Relaxed structures from a DFT study of these cases:
- tetrakis(dimethylamido)hafnium adsorbed on a full inhibitor layer of 3-hexyne (bound by hexyne + H* → C6H11*; 2.7 per nm²) on amorphous WO3 with 4.1 OH per nm² (a model of tungsten's native oxide)
- the reaction O-[C6H11]* + Hf(NMe2)4 → O-Hf(NMe2)3* + [C6H11]NMe2 (Hf(NMe2)4 = tetrakis(dimethylamido)hafnium) at a full inhibitor layer of 3-hexyne (bound by hexyne + H* → C6H11*; 2.7 per nm²) on amorphous WO3 with 4.1 OH per nm² (a model of tungsten's native oxide)
- the reaction O-H* + Hf(NMe2)4 → O-Hf(NMe2)3* + HNMe2 (Hf(NMe2)4 = tetrakis(dimethylamido)hafnium) at a full inhibitor layer of 3-hexyne (bound by hexyne + H* → C6H11*; 2.7 per nm²) on amorphous WO3 with 4.1 OH per nm² (a model of tungsten's native oxide)
- tetrakis(dimethylamido)hafnium adsorbed on a full inhibitor layer of 3-hexyne (bound by hexyne + H* → C6H11*; 2.7 per nm²), less one molecule per cell, on amorphous WO3 with 4.1 OH per nm² (a model of tungsten's native oxide)
- the reaction O-H* + Hf(NMe2)4 → O-Hf(NMe2)3* + HNMe2 (Hf(NMe2)4 = tetrakis(dimethylamido)hafnium) at a full inhibitor layer of 3-hexyne (bound by hexyne + H* → C6H11*; 2.7 per nm²), less one molecule per cell, on amorphous WO3 with 4.1 OH per nm² (a model of tungsten's native oxide)
- the reaction O-[C6H11]* + Hf(NMe2)4 → O-Hf(NMe2)3* + [C6H11]NMe2 (Hf(NMe2)4 = tetrakis(dimethylamido)hafnium) at a full inhibitor layer of 3-hexyne (bound by hexyne + H* → C6H11*; 2.7 per nm²), less one molecule per cell, on amorphous WO3 with 4.1 OH per nm² (a model of tungsten's native oxide)

They can include metastable forms and reference structures, such as a clean host or a free molecule. Learned potentials proposed many of the starting structures, and made any amorphous part.

A slab (C26H60HfN4O75W24), relaxed in r2SCAN+rVV10 with the first 41 atoms held:
190
Lattice="13 0 0 -6.5 11.2583 0 0 0 32.5" pbc="T T F"
O 9.265 6.312 6
O 4.03 7.802 6.834
O 5.083 1.396 6.901
O 6.802 7.093 6.996
W 8.525 6.497 7.505
O 9.619 2.319 7.848
W 5.19 7.299 7.954
O -4.59 11.031 8.09
O 8.461 4.839 8.161
O -3.351 7.589 8.39
W 5.209 1.922 8.495
O -0.436 8.037 8.541
O 4.078 3.421 8.591
O 6.772 2.964 8.651
O 0 2.267 8.779
O 4.562 5.848 8.786
O 1.914 5.646 9.039
W 8.707 3.062 9.056
O 5.324 8.605 9.173
O 6.236 0.538 9.312
O -2.498 9.727 9.434
O 3.776 1.086 9.534
O 7.17 6.813 9.628
W -1.751 8.041 9.59
W 3.143 4.679 9.686
W -3.952 10.958 9.659
O -5.116 9.355 10.006
O -2.032 6.262 10.066
O 8.383 1.628 10.191
O 9.856 3.882 10.182
O 2.038 3.284 10.321
W 0.402 2.379 10.408
O 1.269 0.734 10.642
W 6.707 8.163 10.662
O -0.513 4.042 10.75
W 7.045 0.512 11.014
O 11.819 1.503 11.228
O 2.555 7.682 11.188
O 1.342 10.29 11.179
O 3.686 5.254 11.291
O -0.996 8.367 11.286
O 5.695 9.832 11.339
W -1.938 4.938 11.451
O 5.274 7.299 11.633
O 5.368 0.2 11.734
O -3.497 10.392 11.781
O 9.237 5.747 11.982
O 7.753 7.907 12.195
W 5.125 11.241 12.228
O -1.012 6.105 12.44
W 3.574 7.029 12.371
O 7.28 1.639 12.527
O 3.218 1.678 12.641
O 3.474 10.987 12.733
O 10.598 3.759 12.806
W 3.889 0.146 12.941
O 0.611 2.812 12.862
W -0.709 8.173 13.172
W 8.753 6.797 13.343
O 2.328 6.016 13.436
O -2.713 7.712 13.408
O 1.005 8.677 13.367
O 3.584 8.454 13.58
O 12.6 0.011 13.692
O -1.354 9.716 13.667
O 4.617 5.827 14.01
O 7.223 5.915 13.994
O 5.319 0.959 14.2
W 6.863 1.84 14.364
O 6.15 3.497 14.359
O 1.433 11.231 14.431
O 8.656 2.815 14.482
W 0.734 3.248 14.537
W 2.435 9.759 14.467
O -3.66 10.882 14.544
O 9.664 5.466 14.564
O 2.615 3.477 14.656
W 10.179 3.711 14.73
O -0.894 4.076 14.8
O -0.569 7.156 14.812
O 10.932 1.806 14.874
O 8.222 8.156 14.895
W 3.148 5.281 15.035
H -1.352 6.607 14.979
H 0.521 5.812 15.316
O 3.998 10.453 15.349
W 6.214 5.214 15.416
O 0.446 1.784 15.526
O 1.143 5.061 15.458
W -4.589 9.764 15.632
W 11.809 0.476 15.722
O 1.851 8.946 15.867
O 4.499 4.562 16.11
O 6.79 10.45 16.091
O 7.004 1.622 16.207
O 2.953 6.676 16.214
H 2.341 7.459 16.186
O 5.944 6.82 16.327
H -1.162 10.777 16.377
O 7.387 4.582 16.473
H 4.477 1.895 16.555
O 10.219 3.832 16.593
H -2.644 6.367 16.645
O -3.695 9.542 17.07
C 6.889 0.694 17.2
C 5.512 0.116 17.281
H 2.472 3.25 17.327
H -0.589 8.144 17.288
H 4.326 8.446 17.267
H 3.445 0.74 17.391
O 11.485 0.806 17.363
C 4.435 1.197 17.391
C -2.236 5.903 17.539
C 6.121 7.441 17.529
C -2.248 4.564 17.618
H 8.11 6.711 17.578
H 8.885 0.972 17.675
H 0.927 3.968 17.828
C 7.978 0.428 17.93
H 0.34 6.79 17.93
C 5.173 8.301 17.93
C 1.721 3.267 18.132
H -1.05 10.682 18.121
H 1.276 2.269 18.187
C -0.433 7.524 18.172
H 4.541 1.772 18.315
C 7.353 7.052 18.288
H -1.351 2.813 18.377
C -1.728 6.824 18.598
H 3.673 5.093 18.655
H 2.191 9.848 18.675
C -1.792 3.729 18.772
H -2.49 7.587 18.794
H 7.761 7.94 18.777
H 6.675 5.065 18.866
H -5.564 11.13 18.892
H -0.057 8.16 18.975
C 1.579 10.688 19.028
H 2.083 5.727 19.102
H 4.847 10.038 19.087
H 9.235 2.919 19.191
C 5.151 8.998 19.244
H 2.626 0.145 19.346
H -1 4.259 19.306
C 7.104 5.955 19.327
H 0.598 10.269 19.258
N 2.305 3.641 19.397
C 2.848 4.984 19.376
H -1.569 6.285 19.534
C 10.067 3.378 19.727
H 6.149 9.026 19.686
C -4.866 11.156 19.744
H 8.043 5.667 19.799
H 3.175 8.268 19.823
H 6.122 2.38 19.977
H 9.721 0.364 20.096
H 6.423 6.303 20.105
H -4.796 10.133 20.146
H 9.692 4.272 20.227
C 4.184 8.335 20.234
C 8.706 0.011 20.294
H 3.226 5.258 20.366
H 5.437 0.042 20.48
H 12.148 0.607 20.506
H 10.409 2.678 20.491
H 4.507 7.32 20.467
H 8.125 0.859 20.661
H 5.197 3.706 20.696
N 1.229 0.852 20.758
C 5.56 2.688 20.874
Hf 2.518 2.399 21
H 2.255 10.521 21.086
N 4.46 1.791 21.164
H 4.137 8.903 21.165
C -0.081 0.572 21.292
C 4.914 0.434 21.368
H -2.428 11.028 21.581
H 6.277 2.734 21.708
H 0.226 3.933 21.66
H 6.369 10.829 21.749
H -0.345 1.301 22.061
H 5.617 0.364 22.211
N 2.058 3.538 22.615
C 0.777 4.213 22.566
H 0.891 5.308 22.553
H 0.143 3.956 23.428
H 3.79 3.391 23.776
C 2.829 3.907 23.779
H 3.022 4.991 23.811
H 2.308 3.647 24.712

A slab (C26H60HfN4O75W24), relaxed in r2SCAN+rVV10 with the first 41 atoms held:
190
Lattice="13 0 0 -6.5 11.2583 0 0 0 32.5" pbc="T T F"
O 9.265 6.312 6
O 4.03 7.802 6.834
O 5.083 1.396 6.901
O 6.802 7.093 6.996
W 8.525 6.497 7.505
O 9.619 2.319 7.848
W 5.19 7.299 7.954
O -4.59 11.031 8.09
O 8.461 4.839 8.161
O -3.351 7.589 8.39
W 5.209 1.922 8.495
O -0.436 8.037 8.541
O 4.078 3.421 8.591
O 6.772 2.964 8.651
O 0 2.267 8.779
O 4.562 5.848 8.786
O 1.914 5.646 9.039
W 8.707 3.062 9.056
O 5.324 8.605 9.173
O 6.236 0.538 9.312
O -2.498 9.727 9.434
O 3.776 1.086 9.534
O 7.17 6.813 9.628
W -1.751 8.041 9.59
W 3.143 4.679 9.686
W -3.952 10.958 9.659
O -5.116 9.355 10.006
O -2.032 6.262 10.066
O 8.383 1.628 10.191
O 9.856 3.882 10.182
O 2.038 3.284 10.321
W 0.402 2.379 10.408
O 1.269 0.734 10.642
W 6.707 8.163 10.662
O -0.513 4.042 10.75
W 7.045 0.512 11.014
O 11.819 1.503 11.228
O 2.555 7.682 11.188
O 1.342 10.29 11.179
O 3.686 5.254 11.291
O -0.996 8.367 11.286
O 5.659 9.817 11.272
W -1.926 4.954 11.435
O 5.261 7.293 11.635
O 5.374 0.179 11.745
O -3.489 10.398 11.752
O 9.238 5.69 11.987
O 7.735 7.862 12.203
W 5.119 11.226 12.18
O -0.991 6.112 12.425
W 3.569 7.042 12.383
O 7.243 1.676 12.532
O 0.655 2.662 12.659
O 3.456 11.043 12.671
O 3.214 1.654 12.752
O 10.677 3.747 12.814
W 3.897 0.106 12.948
W -0.71 8.175 13.179
W 8.766 6.757 13.348
O -2.722 7.707 13.321
O 1.021 8.783 13.259
O 3.662 8.545 13.466
O 6.135 11.192 13.618
O 2.327 6.245 13.674
O -1.365 9.697 13.732
O 7.283 5.875 14.083
O 5.304 0.928 14.223
O 4.703 5.723 14.173
W 0.757 3.111 14.34
W 2.392 9.778 14.337
O 7.95 0.039 14.368
W 6.846 1.804 14.387
O 6.166 3.464 14.485
O 9.742 5.438 14.541
O -3.718 10.785 14.474
O 8.729 2.821 14.576
O 11.166 1.898 14.666
W 10.256 3.688 14.686
O 2.351 3.849 14.662
O -0.564 4.259 14.714
H -0.573 6.224 14.804
O -0.502 7.195 14.752
O 8.312 8.091 14.939
W 3.17 5.649 15.286
O 3.987 10.547 15.262
O 0.602 1.685 15.43
W 11.85 0.463 15.603
W 6.272 5.212 15.558
W -4.593 9.72 15.639
O 1.828 9.028 15.753
O 3.651 7.33 15.901
O 6.766 10.428 16.036
H 3.07 1.166 16.087
H 4.111 2.595 16.052
O 6.985 1.513 16.224
O 4.585 4.73 16.409
O 10.548 3.856 16.527
O 7.439 4.423 16.519
O 6.321 6.832 16.502
H -0.831 10.746 16.504
H -2.306 6.395 16.571
C 3.6 1.893 16.701
H 3.181 7.704 16.659
O 2.21 5.334 16.801
H 1.944 3.006 16.996
O -3.622 9.663 17.044
C 7.306 0.632 17.215
O 11.515 0.917 17.211
H 8.649 6.213 17.213
H 0.457 9.803 17.201
H 4.333 1.368 17.306
C -1.652 5.926 17.296
C -0.128 10.714 17.342
C -1.635 4.59 17.359
C 6.956 7.435 17.546
N 2.657 2.594 17.595
H -0.628 7.745 17.604
H 8.908 1.838 17.719
H -0.364 2.948 17.658
H 5.47 8.893 17.71
H 1.471 0.845 17.776
H 5.873 2.918 17.797
H 1.907 7.497 17.893
C 8.379 0.92 17.961
C 8.221 6.8 18.023
C 6.414 8.531 18.105
C -0.812 6.817 18.153
C -0.808 3.744 18.262
H 0.163 6.35 18.303
H -4.068 7.595 18.25
H 3.172 8.688 18.333
C 1.962 1.585 18.414
Hf 3.41 4.699 18.579
H -1.56 9.736 18.615
H 0.009 4.34 18.672
C 2.618 7.792 18.669
C -0.901 10.602 18.658
H 4.973 0.215 18.849
C 6.008 2.976 18.873
H 2.689 1.068 19.04
H 1.22 2.061 19.046
H 10.551 2.535 18.98
H 7.05 3.279 19.047
N 3.502 6.715 19.024
H -4.947 9.565 18.989
H 3.454 11.209 18.968
H 6.074 11.17 18.957
C 8.878 0.105 19.102
H 7.126 5.286 19.11
H 1.914 10.376 19.088
C 8.014 5.901 19.243
H 5.91 1.968 19.294
C 7.04 9.247 19.268
C -1.618 3.105 19.39
H 8.875 5.244 19.378
H -2.369 7.675 19.42
N 5.056 3.876 19.483
C -1.425 7.138 19.52
H 2.013 8.136 19.527
H -0.231 10.484 19.511
C 6.248 10.453 19.758
H -1.001 2.416 19.972
H 4.72 8.116 20.018
H -2.015 3.865 20.066
H -1.619 6.223 20.082
H -0.748 7.761 20.109
H 7.179 8.546 20.098
H 5.271 10.159 20.149
N 2.198 4.349 20.22
H 1.243 6.226 20.226
H 7.886 6.485 20.156
C 4.293 7.119 20.175
H 5.123 6.436 20.349
C 8.64 0.759 20.468
H 9.077 1.758 20.511
H -6.216 10.961 20.563
H 7.573 0.86 20.674
H 3.007 2.472 20.733
C 1.305 5.318 20.822
C 5.327 3.949 20.908
H 0.285 4.917 20.93
C 2.266 3.188 21.085
H 6.318 4.389 21.1
H 3.681 7.171 21.091
H 1.297 2.671 21.167
H 9.087 0.16 21.264
H 5.334 2.946 21.36
H 4.582 4.549 21.428
H 1.639 5.596 21.834
H 2.547 3.483 22.108

A slab (C24H53HfN3O75W24), relaxed in r2SCAN+rVV10 with the first 41 atoms held:
180
Lattice="13 0 0 -6.5 11.2583 0 0 0 32.5" pbc="T T F"
O 9.265 6.312 6
O 4.03 7.802 6.834
O 5.083 1.396 6.901
O 6.802 7.093 6.996
W 8.525 6.497 7.505
O 9.619 2.319 7.848
W 5.19 7.299 7.954
O -4.59 11.031 8.09
O 8.461 4.839 8.161
O -3.351 7.589 8.39
W 5.209 1.922 8.495
O -0.436 8.037 8.541
O 4.078 3.421 8.591
O 6.772 2.964 8.651
O 0 2.267 8.779
O 4.562 5.848 8.786
O 1.914 5.646 9.039
W 8.707 3.062 9.056
O 5.324 8.605 9.173
O 6.236 0.538 9.312
O -2.498 9.727 9.434
O 3.776 1.086 9.534
O 7.17 6.813 9.628
W -1.751 8.041 9.59
W 3.143 4.679 9.686
W -3.952 10.958 9.659
O -5.116 9.355 10.006
O -2.032 6.262 10.066
O 8.383 1.628 10.191
O 9.856 3.882 10.182
O 2.038 3.284 10.321
W 0.402 2.379 10.408
O 1.269 0.734 10.642
W 6.707 8.163 10.662
O -0.513 4.042 10.75
W 7.045 0.512 11.014
O 11.819 1.503 11.228
O 2.555 7.682 11.188
O 1.342 10.29 11.179
O 3.686 5.254 11.291
O -0.996 8.367 11.286
O 5.667 9.83 11.27
W -1.921 4.96 11.437
O 5.383 0.178 11.749
O 5.257 7.309 11.656
O -3.486 10.393 11.778
O 9.239 5.713 11.981
O 7.752 7.884 12.188
W 5.126 11.23 12.182
O -0.986 6.116 12.423
W 3.553 7.021 12.39
O 7.25 1.713 12.502
O 3.209 1.682 12.631
O 0.556 2.602 12.693
O 3.46 11.015 12.686
O 10.674 3.77 12.821
W 3.889 0.155 12.938
W -0.702 8.201 13.18
W 8.782 6.787 13.339
O -2.705 7.731 13.318
O 1.036 8.804 13.273
O 3.64 8.515 13.525
O 2.313 6.194 13.629
O 6.14 11.203 13.616
O -1.35 9.72 13.739
O 7.251 5.964 14.059
O 5.296 1.01 14.181
O 4.673 5.71 14.173
O 7.926 0.052 14.311
W 6.853 1.859 14.348
W 0.752 3.108 14.342
O 2.419 3.774 14.334
W 2.414 9.829 14.298
O 6.215 3.526 14.446
O 9.72 5.468 14.535
O -3.665 10.919 14.53
O 8.75 2.826 14.562
O 11.208 1.955 14.686
W 10.262 3.719 14.697
O -0.541 4.298 14.728
O -0.492 7.208 14.747
H -0.541 6.232 14.769
O -4.696 8.177 14.891
W 3.116 5.437 15.233
O 3.994 10.618 15.246
O 0.636 1.684 15.44
W 6.259 5.271 15.511
W 11.873 0.51 15.625
W -4.596 9.796 15.606
O 1.897 9.097 15.777
O 6.748 10.435 16.026
O 3.161 7.044 16.054
H 2.597 7.887 16.081
O 6.997 1.505 16.178
H -1.227 11.012 16.286
O 4.595 4.614 16.356
O 10.489 3.897 16.533
O 7.493 4.571 16.461
H -2.198 6.423 16.505
O 6.123 6.875 16.467
O 2.182 4.693 16.641
C 7.148 0.435 17.013
H -0.231 9.763 16.999
O -3.726 9.651 17.064
C -0.554 10.801 17.12
O 11.524 0.936 17.237
C -1.716 5.946 17.351
H 8.456 6.431 17.351
H 9.057 1.071 17.524
H 2.538 1.756 17.499
C -1.826 4.617 17.478
C 6.649 7.534 17.539
H 5.082 8.913 17.536
C 8.295 0.314 17.683
H -0.481 7.618 17.699
H 6.681 3.153 17.905
C 6.008 8.612 18.019
H -0.684 2.977 18.139
C 7.913 6.983 18.117
H 0.952 1.423 18.19
H 1.895 6.749 18.207
Hf 3.431 4.212 18.312
C -0.935 6.812 18.287
C 1.982 1.71 18.45
H -4.453 7.82 18.405
H 3.063 10.04 18.376
C -1.298 10.976 18.446
H 4.808 0.731 18.539
H 1.36 9.673 18.543
H -2.134 10.284 18.503
C -1.297 3.767 18.579
C 2.094 10.476 18.643
H -0.111 6.236 18.706
H -5.753 10.189 18.702
H 9.851 2.65 18.79
C 6.407 2.917 18.928
H 3.068 7.896 18.865
H 2.423 0.89 19.038
H 6.551 1.843 19.082
H 6.832 5.388 19.104
C 2.496 6.985 19.085
H -2.536 8.068 19.06
C 6.55 9.456 19.132
N 2.037 2.976 19.15
N 5.051 3.307 19.232
H -0.639 4.368 19.204
C 7.645 6.078 19.318
H -0.636 10.79 19.294
H 4.95 10.905 19.282
C 10.59 3.143 19.421
N 3.392 5.894 19.418
C -1.744 7.42 19.435
H 7.125 3.414 19.597
H 8.534 5.495 19.561
H 7.153 8.844 19.807
H 1.813 7.217 19.918
C 5.488 10.207 19.923
H 10.076 3.902 20.014
H -2.202 6.637 20.042
H 11 2.397 20.104
H -1.098 8.021 20.079
C 2.151 10.953 20.097
H 9.406 0.472 20.225
H 7.362 6.661 20.197
H 0.329 2.582 20.323
H 4.807 7.173 20.303
H 7.693 0.113 20.41
C 1.373 2.91 20.425
H 4.764 9.523 20.37
C 4.23 6.267 20.539
C 4.774 2.914 20.608
H 4.748 1.818 20.717
H 5.949 10.783 20.729
H 4.936 5.476 20.783
H 2.399 10.127 20.767
H 1.377 3.889 20.91
H 3.824 3.307 20.97
H 1.86 2.191 21.104
H 5.563 3.285 21.279
H 3.624 6.487 21.431

A slab (C18H36O75W24), relaxed in r2SCAN+rVV10 with the first 41 atoms held:
153
Lattice="13 0 0 -6.5 11.2583 0 0 0 30" pbc="T T F"
O 9.265 6.312 6
O 4.03 7.802 6.834
O 5.083 1.396 6.901
O 6.802 7.093 6.995
W 8.525 6.497 7.505
O 9.619 2.319 7.848
W 5.19 7.299 7.954
O -4.59 11.031 8.09
O 8.461 4.839 8.161
O -3.351 7.589 8.39
W 5.209 1.922 8.495
O -0.436 8.037 8.541
O 4.078 3.421 8.591
O 6.772 2.964 8.651
O 0 2.267 8.779
O 4.562 5.848 8.786
O 1.914 5.646 9.039
W 8.707 3.062 9.056
O 5.324 8.605 9.173
O 6.236 0.538 9.312
O -2.498 9.727 9.434
O 3.776 1.086 9.534
O 7.17 6.813 9.628
W -1.751 8.041 9.59
W 3.143 4.679 9.686
W -3.952 10.958 9.659
O -5.116 9.355 10.006
O -2.032 6.262 10.066
O 8.383 1.628 10.191
O 9.856 3.882 10.182
O 2.038 3.284 10.321
W 0.402 2.379 10.408
O 1.269 0.734 10.642
W 6.707 8.163 10.662
O -0.513 4.042 10.75
W 7.045 0.512 11.014
O 11.819 1.503 11.228
O 2.555 7.682 11.188
O 1.342 10.29 11.179
O 3.686 5.254 11.291
O -0.996 8.367 11.286
O 5.696 9.83 11.34
W -1.937 4.938 11.452
O 5.271 7.294 11.629
O 5.367 0.2 11.73
O -3.498 10.398 11.783
O 9.231 5.745 11.993
O 7.742 7.896 12.2
W 5.129 11.242 12.228
O -1.013 6.108 12.441
W 3.574 7.028 12.368
O 7.277 1.638 12.524
O 3.22 1.685 12.642
O 3.479 10.986 12.735
O 10.599 3.766 12.805
W 3.891 0.153 12.942
O 0.619 2.83 12.869
W -0.705 8.177 13.173
O 2.344 6.012 13.447
W 8.757 6.8 13.35
O -2.721 7.726 13.392
O 1.01 8.67 13.369
O 3.594 8.458 13.575
O 12.611 0.021 13.685
O -1.348 9.72 13.665
O 4.637 5.839 14.04
O 7.242 5.916 14.047
O 5.322 0.959 14.197
W 6.869 1.838 14.361
O 8.654 2.832 14.442
O 6.145 3.493 14.356
O 1.439 11.227 14.422
W 0.742 3.267 14.543
W 2.453 9.764 14.463
O -3.654 10.891 14.547
O 9.698 5.484 14.575
O 2.618 3.488 14.683
W 10.182 3.717 14.736
O 10.943 1.822 14.841
O -0.889 4.091 14.814
O -0.593 7.16 14.814
O 8.22 8.175 14.89
H -1.38 6.609 14.955
W 3.168 5.294 15.057
H 0.541 5.834 15.309
O 4.009 10.47 15.345
W 6.224 5.185 15.443
O 0.452 1.803 15.531
O 1.155 5.081 15.478
W -4.59 9.778 15.634
W 11.818 0.505 15.715
O 1.876 8.939 15.858
O 4.499 4.538 16.126
O 6.79 10.48 16.089
O 7.007 1.594 16.2
O 2.997 6.682 16.243
H 2.417 7.491 16.211
O 5.984 6.761 16.426
O 7.373 4.493 16.489
H -1.162 10.753 16.454
O 10.127 3.797 16.582
H 4.425 1.799 16.735
H -2.972 6.27 16.851
H 4.937 8.905 17.133
O -3.696 9.549 17.068
C 6.96 0.641 17.178
H -0.474 5.706 17.24
O 11.465 0.859 17.343
C 5.593 0.065 17.356
H 8.981 0.906 17.499
C 4.531 1.14 17.598
C 6.085 7.27 17.688
C 8.099 0.356 17.816
H 3.566 0.673 17.794
C 10.205 4.383 17.805
C -2.574 5.868 17.786
H -0.951 7.313 17.804
C 5.478 8.436 17.948
C -1.099 6.242 17.954
H 7.692 5.976 18.185
H -0.892 10.609 18.178
H 4.794 1.758 18.46
H 5.542 4.685 18.52
H 2.453 9.816 18.519
H -3.158 6.327 18.586
H 9.992 2.53 18.703
C 6.834 6.434 18.677
H 6.687 10.861 18.71
C 10.106 3.594 18.881
C 1.799 10.612 18.898
H -0.749 5.976 18.953
H 0.857 10.128 19.165
C 5.96 5.334 19.29
C 5.512 9.121 19.278
H -5.346 9.525 19.332
H 4.593 9.699 19.397
H 7.222 7.086 19.462
C 6.711 10.063 19.451
H 9.901 0.434 19.887
H 5.129 5.767 19.85
H 6.55 4.712 19.965
H 5.519 8.38 20.082
C 2.44 11.238 20.139
C 10.2 4.042 20.297
H -2.745 5.131 20.361
H 6.696 10.52 20.443
H -0.663 3.723 20.519
H 8.299 0.759 20.555
H 9.292 3.74 20.832
H 2.615 10.488 20.914
H 11.36 2.326 20.955
C -1.591 3.415 21
H -1.554 3.711 22.05

A slab (C18H36O75W24), relaxed in r2SCAN+rVV10 with the first 41 atoms held:
153
Lattice="13 0 0 -6.5 11.2583 0 0 0 30" pbc="T T F"
O 9.265 6.312 6
O 4.03 7.802 6.834
O 5.083 1.396 6.901
O 6.802 7.093 6.995
W 8.525 6.497 7.505
O 9.619 2.319 7.848
W 5.19 7.299 7.954
O -4.59 11.031 8.09
O 8.461 4.839 8.161
O -3.351 7.589 8.39
W 5.209 1.922 8.495
O -0.436 8.037 8.541
O 4.078 3.421 8.591
O 6.772 2.964 8.651
O 0 2.267 8.779
O 4.562 5.848 8.786
O 1.914 5.646 9.039
W 8.707 3.062 9.056
O 5.324 8.605 9.173
O 6.236 0.538 9.312
O -2.498 9.727 9.434
O 3.776 1.086 9.534
O 7.17 6.813 9.628
W -1.751 8.041 9.59
W 3.143 4.679 9.686
W -3.952 10.958 9.659
O -5.116 9.355 10.006
O -2.032 6.262 10.066
O 8.383 1.628 10.191
O 9.856 3.882 10.182
O 2.038 3.284 10.321
W 0.402 2.379 10.408
O 1.269 0.734 10.642
W 6.707 8.163 10.662
O -0.513 4.042 10.75
W 7.045 0.512 11.014
O 11.819 1.503 11.228
O 2.555 7.682 11.188
O 1.342 10.29 11.179
O 3.686 5.254 11.291
O -0.996 8.367 11.286
O 5.696 9.83 11.34
W -1.938 4.938 11.453
O 5.271 7.294 11.629
O 5.366 0.202 11.731
O -3.498 10.397 11.781
O 9.231 5.747 11.99
O 7.742 7.898 12.199
W 5.127 11.242 12.227
O -1.013 6.107 12.441
W 3.575 7.028 12.368
O 7.277 1.637 12.525
O 3.219 1.684 12.645
O 3.477 10.984 12.735
O 10.596 3.768 12.806
W 3.89 0.151 12.942
O 0.619 2.831 12.869
W -0.705 8.177 13.172
W 8.757 6.8 13.35
O 2.343 6.012 13.445
O -2.72 7.726 13.395
O 1.009 8.67 13.368
O 3.594 8.456 13.575
O 12.608 0.022 13.685
O -1.348 9.721 13.664
O 4.634 5.837 14.034
O 7.237 5.915 14.037
O 5.32 0.958 14.2
W 6.866 1.837 14.361
O 8.653 2.829 14.443
O 6.144 3.49 14.355
O 1.437 11.225 14.42
W 0.74 3.267 14.543
W 2.451 9.762 14.462
O -3.658 10.887 14.546
O 9.692 5.484 14.573
O 2.616 3.486 14.688
W 10.178 3.715 14.739
O 10.939 1.821 14.84
O -0.892 4.088 14.816
O -0.592 7.16 14.816
O 8.219 8.171 14.892
H -1.382 6.613 14.953
W 3.165 5.294 15.054
H 0.538 5.838 15.302
O 4.006 10.47 15.348
W 6.222 5.189 15.437
O 0.448 1.803 15.532
O 1.152 5.084 15.471
W -4.595 9.776 15.633
W 11.814 0.505 15.716
O 1.873 8.937 15.857
O 4.499 4.543 16.123
O 6.785 10.478 16.086
O 7.008 1.59 16.2
O 2.995 6.683 16.24
H 2.412 7.49 16.207
O 5.99 6.767 16.416
O 7.375 4.496 16.48
H -1.174 10.76 16.455
O 10.118 3.801 16.585
H 4.426 1.81 16.741
H -2.881 6.284 16.829
H 4.918 8.896 17.14
O -3.702 9.552 17.069
C 6.956 0.636 17.176
O 11.462 0.865 17.343
H -0.427 5.557 17.275
C 5.586 0.069 17.357
H 8.983 0.876 17.487
C 4.53 1.149 17.603
C 6.105 7.281 17.675
C 8.095 0.337 17.808
H 3.562 0.686 17.799
C 10.17 4.402 17.803
C -2.521 5.87 17.775
H -0.807 7.209 17.784
C 5.482 8.437 17.945
C -1.028 6.154 17.961
H 7.738 6.012 18.143
H -0.901 10.611 18.178
H 4.796 1.764 18.466
H 5.606 4.7 18.535
H 2.429 9.786 18.512
H -3.09 6.374 18.558
H 9.804 2.577 18.712
C 6.885 6.461 18.652
H 6.687 10.867 18.699
C 9.976 3.635 18.883
C 1.789 10.593 18.892
H -0.714 5.898 18.975
H 0.843 10.123 19.169
C 6.038 5.356 19.291
C 5.525 9.121 19.274
H -5.336 9.536 19.317
H 7.283 7.124 19.423
H 4.604 9.694 19.401
C 6.72 10.07 19.44
H 9.913 0.402 19.856
H 5.22 5.784 19.873
H 6.652 4.741 19.953
H 5.543 8.379 20.078
C 2.45 11.218 20.123
C 10.03 4.096 20.297
H -2.901 5.185 20.352
H 6.708 10.529 20.431
H 8.322 0.75 20.54
H -0.845 3.757 20.608
H 9.099 3.813 20.801
H 2.625 10.472 20.9
H 11.146 2.373 21.017
C -1.796 3.462 21.053
H -1.797 3.767 22.101
